Calculated properties

formula & case & method & remark & final-state energy with products adsorbed, relative to reactants at infinite separation [eV] \\
\hline
a-SiO$_2$ (4.1 OH/nm²) & reaction [C2F3O2]* + Mo(CO)6 → [C2F3O2]Mo(CO)5* + CO at a full inhibitor layer of CF3COOH (bound by CF3COOH + OH* → C2O2F3* + H2O; 3.4 per nm²), less one molecule per cell,, 1.45 nm² cell & HSE06-D3(BJ)//r2SCAN+rVV10 & not checked against measurements; one patch of a glass that a learned potential made; the slab has a lower form & 0.65 \\